Computed values

Within DFT (r2SCAN), Nb4In2CN (P-3m1) is found to have an indium electric field gradient (Vzz) of -20.9 ×10²¹ V/m², an electric field gradient asymmetry η at the indium nucleus of 0.00, an unsigned quadrupole coupling constant (QCC) of In of 390 MHz, a highest pure quadrupole resonance frequency of indium of 65.0 MHz, a carbon electric field gradient (Vzz) of 0.11 ×10²¹ V/m² and an electric field gradient asymmetry η at the carbon nucleus of 0.00. tetragonal Mn2ScYSi2 (No. 99) was studied in DFT (r2SCAN), where its Fermi-level DOS projected onto Y 4d orbitals (per eV per Y atom) equals 0.57, its Fermi-level DOS projected onto Sc 3d orbitals (per eV per Sc atom) equals 0.67, its Fermi-level DOS projected onto Mn 3d orbitals (per eV per Mn atom) equals 0.69 and its Fermi-level DOS projected onto Si 3p orbitals (per eV per Si atom) equals 0.13. Within DFT (r2SCAN), rhombohedral Al3Cu2 (No. 166) is found to have a Cu–Al nearest-neighbor distance of 2.56 Å. tetragonal InMgAg2Se4 (No. 82) was studied in r²SCAN+rVV10, where its unscreened free-carrier plasma energy ħω_p equals 2.06 eV, its lowest plasmon energy equals 14.05 eV, its solar absorptance αs (opaque) equals 77 %, its visible light transmittance of a 10 nm film equals 86 %, its spectral width of the indefinite-permittivity range equals 0.00 eV and its average interband contribution to Im(ε) in the 800–2500 nm range equals 4.7. Within DFT (r2SCAN), MgCo6As2P2 (Amm2) is found to have a ħω_p of 1.44 eV, a root mean square (RMS) electron velocity on the Fermi surface of 1.69 ×10⁵ m/s, an interconnect figure of merit ρλ of 44.7 ×10⁻¹⁶ Ω m², a minimum plasma frequency of 0.83 eV, a maximum plasma frequency of 2.12 eV and a best-axis ρλ of 22.6 ×10⁻¹⁶ Ω m². Within DFT (r2SCAN), hexagonal InPdHf (No. 190) is found to have an unsigned quadrupole coupling constant (QCC) of In of 123 MHz and a highest pure quadrupole resonance frequency of indium of 19.6 MHz. Within r²SCAN shifted to the HSE06 gap, hexagonal Hg2NaO2Cl (No. 180) is found to have a direct absorption onset at α = 1 μm⁻¹ of 4.31 eV, a computed offset of the absorption onset above the band gap of 0.91 eV, a direct absorption onset at α = 10 μm⁻¹ of 4.66 eV, a direct absorption coefficient at 589 nm of 0.00 per μm and a theoretical maximum power conversion efficiency of a 0.5 μm thick solar cell from direct absorption of 0.1 %. BiPd3O6 (Cmmm) was studied in DFT (r2SCAN), where its avg. Bader vol. (Bi) equals 16.6 Å^3, its avg. Bader vol. (Pd) equals 13.8 Å^3 and its avg. Bader vol. (O) equals 11.0 Å^3.